First-principles data

Within r2SCAN on r2SCAN+rVV10 geometries, a surface Pt atom (bonded to H and 9 Pt, and to 2 B of the adsorbate; 0.2 Å above the adsorbate-free surface's top heavy atom) beside reacted B2H6 (split into B2H3 (on Pt) and 3 × H (on Pt)) on Pt(111) (clean surface) (adsorbate coverage of 0.94 per nm²) (remark: other products may be lower) is found to have a ground-state Bader charge of Pt of -0.24 e and a q_Bader(Pt) with the core hole (hole charge included) of -0.15 e.